Calculated properties

## parallel bilayer of GaSe-type AlSe on HfSe2 sliding from AbC AbbA to AbC BccB stacking, site letters run upward, cations lowercase and anions uppercase, layers constrained to equal in-plane lattice constants
HSE06-D3(BJ) on r²SCAN+rVV10 geometries results
remark: not checked against measurements
electrostatic potential step change (top − bottom, in vacuum): -48.2 mV
2D switchable OOP polarization (half the absolute change in dipole moment per area): 0.213 pC/m

## parallel-stacked MoSi₂N₄ bilayer on the sliding path from AbBcBbA BcCaCcB to AbBcBbA CaAbAaC stacking, -4% in-plane biaxial strain, sites labeled bottom to top, uppercase for anions and lowercase for cations
HSE06-D3(BJ) on r²SCAN+rVV10 geometries results
remark: not checked against measurements
electrostatic potential step change (top − bottom, in vacuum): -157.0 mV
2D switchable OOP polarization (half the absolute change in dipole moment per area): 0.695 pC/m